Computed values

crystal	system	functional	remark	Gibbs free energy of reaction at 25 °C with each gas at 1 bar [eV]	Gibbs free energy of reaction at 400 °C with each gas at 1 bar [eV]	Gibbs free energy of reaction at 900 °C with each gas at 1 bar [eV]
amorphous ZrO2	reaction Zr-O + CH3OH → Zr-OCH3 + H-O of one molecule with one Zr-O bond, at one 2.01 Å bond picked for a low transition state, with the attacked Zr bonded to 7 O, and the leaving O to 2 Zr at an angle of 150° to the bond	r²SCAN+rVV10	this method missed its lab check on reaction energies; a learned potential made the glass; other bonds change too; the search is unsure in glasses with a metal; the molecule falls apart with no barrier; includes a lasting rearrangement of the glass	0.44	1.22	2.20